Calculated properties

compound & symmetry & case & functional & remark & result & expt. \\
\hline
Co2ZrAl & Fm-3m & double counting: fixed, bands: pbesol, kelvin: 600 & PBEsol+DMFT at 600 K with a fixed double counting, paramagnetic & - & paramagnet's gap by DMFT 0.0 eV; mass enhancement by DMFT 1.82; electronic heat capacity coefficient γ by DMFT, per formula unit 24.8 mJ/(mol K²); paramagnet's largest lasting local moment along one axis by DMFT 0.42 μB; largest instantaneous local moment along one axis by DMFT 1.45 μB & - \\
Cu$_3$Bi$_2$Cs$_3$S$_6$ & P2/c & - & r2SCAN & - & volume 29.0 Å³/atom & - \\
YReFe2B2 & R-3m & - & r2SCAN & - & largest atomic moment 2.27 μB; magnetisation 0.71 T; size of the spin polarisation at Fermi level 52 %; lead of parallel spins over the best other order 12 meV per magnetic atom & - \\
SnCoY$_2$O$_6$ & P2$_1$/c & - & r2SCAN+U+rVV10 & - & net moment 0.00 μB/atom & - \\
Bi$_2$O$_3$ & P2$_1$/c & - & r2SCAN & - & energy of formation -1.25 eV/atom & formation enthalpy = -577 kJ/mol (298 K) \\
Pd$_7$CoAs$_2$ & I4/mmm & - & PBEsol & - & calculated band gap 0.00 eV & - \\
Tc5RuSb & P4/mmm & - & r2SCAN & the magnetic order is undecided & net moment 0.30 μB/atom & - \\
NbRb$_3$Te$_4$ & I-43m & - & r2SCAN+rVV10 & - & net moment 0.00 μB/atom & - \\
CrHgO$_4$ & P2$_1$/c & - & HSE06 & - & calculated least direct gap 3.00 eV; calculated band gap with spin-orbit coupling 2.94 eV & - \\
In$_3$Ge$_2$ & P-3 & - & r2SCAN & - & density 6.45 g/cm³; cohesive energy 2.95 eV/atom; states at Fermi level 0.27 per eV per atom & - \\
CrNa$_2$Cl$_4$ & P2$_1$/c & - & r2SCAN+U & - & shear modulus 13 GPa; Young's modulus 33 GPa & - \\
Fe$_8$Mo$_4$Dy & I4/mmm & - & r2SCAN & - & volume 14.2 Å³/atom & - \\
BeCu$_3$Te$_4$ & I-42m & (100) surface & r2SCAN+rVV10 & - & surface energy 0.51 J/m2 & - \\
CoCuCaF$_7$ & C2/c & - & HSE06 & - & energy of formation -2.63 eV/atom & - \\
Ag$_2$Y$_2$CaO$_5$ & C2/m & - & r2SCAN & - & volume 16.0 Å³/atom & - \\
MoGe & P4/mmm & nonmagnetic calculation & r2SCAN+rVV10 & - & volume 15.1 Å³/atom & - \\
YSi2N3 & P6322 & - & r2SCAN & - & energy of formation -1.35 eV/atom & - \\
EuNb2V2 & P-3m1 & - & r2SCAN & - & density 6.45 g/cm³; energy above competing phases 140 meV/atom; cohesive energy 4.78 eV/atom; states at Fermi level 1.16 per eV per atom & - \\
VMg$_2$Se$_4$F & C2/m & - & r2SCAN+rVV10 & - & energy of formation -1.49 eV/atom & - \\
Tc$_4$KO$_8$ & C2/m & double counting: following, bands: r2scan, kelvin: 600 & r2SCAN+DMFT at 600 K, paramagnetic & - & paramagnet's gap by DMFT 0.0 eV; lasting local moment by DMFT 2.63 μB; instantaneous local moment by DMFT 2.86 μB & - \\
MnMo$_2$VB$_8$ & R3m & - & PBEsol & - & largest atomic moment 1.80 μB; magnetisation 0.20 T; size of the spin polarisation at Fermi level 14 %; lead of parallel spins over the best other order 9 meV per magnetic atom & - \\
CuCo2Se3 & R3m & no spin & r2SCAN+rVV10 & - & volume 16.1 Å³/atom & - \\
OsCuO$_3$ & I4$_1$22 & - & r2SCANh & - & calculated band gap 0.54 eV & - \\
FePd7Be8 & Pm-3m & - & r2SCAN & - & volume 10.8 Å³/atom & - \\